DFT results

1. MnRu6Al5 intermetallic (Cmmm): r2SCAN max. atomic moment 3.02 Bohr magnetons, saturation magnetic polarisation Js 0.00 T, absolute value of the spin polarization at EF 0.00 %, energy of the lowest non-ferromagnetic order relative to the ferromagnetic state -15 meV per magnetic atom
2. La2Ir3Pb5 intermetallic (Ibam): r2SCAN (remark: the magnetic order is undecided) max. atomic moment 0.24 Bohr magnetons, saturation magnetic polarisation Js 0.00 T, absolute value of the spin polarization at EF 0.00 %, energy of the lowest non-ferromagnetic order relative to the ferromagnetic state -2 meV per magnetic atom
3. Ti8O13 (titanium oxide) (R-3): r2SCAN+U max. atomic moment 0.63 Bohr magnetons, saturation magnetic polarisation Js 0.00 T, energy of the lowest non-ferromagnetic order relative to the ferromagnetic state -7 meV per magnetic atom
4. Fe7Ti3O15 (P-1): r2SCAN+U (remark: the magnetic order is undecided) max. atomic moment 3.90 Bohr magnetons, saturation magnetic polarisation Js 0.18 T, energy of the lowest non-ferromagnetic order relative to the ferromagnetic state -143 meV per magnetic atom
5. ZnFeGaO4 (Imma): r2SCAN max. atomic moment 3.92 Bohr magnetons, saturation magnetic polarisation Js 0.00 T, energy of the lowest non-ferromagnetic order relative to the ferromagnetic state -19 meV per magnetic atom
6. ZrFe3 (P-4m2): r2SCAN max. atomic moment 3.16 Bohr magnetons, saturation magnetic polarisation Js 1.28 T, absolute value of the spin polarization at EF 15 %, energy of the lowest non-ferromagnetic order relative to the ferromagnetic state 109 meV per magnetic atom
7. ordered Ba0.5Sr3.5MnTi3O12 (Amm2): r2SCAN+U max. atomic moment 2.58 Bohr magnetons, saturation magnetic polarisation Js 0.00 T, energy of the lowest non-ferromagnetic order relative to the ferromagnetic state -27 meV per magnetic atom
8. Mn2Ir intermetallic (I4/mmm): r2SCAN max. atomic moment 3.71 Bohr magnetons, saturation magnetic polarisation Js 0.00 T, absolute value of the spin polarization at EF 0.00 %, energy of the lowest non-ferromagnetic order relative to the ferromagnetic state -416 meV per magnetic atom